According to r2SCAN, FeB-type YPt in Pnma has a mean linear expansion coefficient α at 100 K of 7.9 ppm/°C, a mean linear expansion coefficient α at 200 K of 9.6 ppm/°C, a mean linear expansion coefficient α at 300 K of 10.0 ppm/°C, a mean linear expansion coefficient α at 400 K of 10.1 ppm/°C, a mean linear expansion coefficient α at 500 K of 10.2 ppm/°C and a mean linear expansion coefficient α at 700 K of 10.4 ppm/°C.
At the r2SCAN+rVV10 and r2SCAN level, Ba3ThSe7 in Imm2 (remark: signs depend on the cell's orientation) shows an e15 component of the piezoelectric stress tensor of 0.34 C/m², an e24 component of the piezoelectric stress tensor of 0.18 C/m², an e31 component of the piezoelectric stress tensor of 0.21 C/m², an e32 component of the piezoelectric stress tensor of 0.05 C/m² and an e33 component of the piezoelectric stress tensor of -0.14 C/m².
At the r2SCAN+SOC level, hole-type charge carriers in disodium cyanamide in C2/m shows a S (600 K, doping 1e+18 cm⁻³) of 852 uV/K, a S (600 K, doping 1e+19 cm⁻³) of 654 uV/K, a S (600 K, doping 1e+20 cm⁻³) of 457 uV/K and a S (600 K, doping 1e+21 cm⁻³) of 267 uV/K.
According to r2SCAN, CaBi(BO3)2 in R-3 (at 600 K) has a phonon thermal conductivity in the a direction inside one 100 nm grain of 1.9 W/m-K, an intragrain lattice thermal conductivity along b for a grain size of 100 nm of 1.9 W/m-K and a single-grain lattice thermal conductivity κ_l (c axis, 100 nm grain) of 1.3 W/m-K.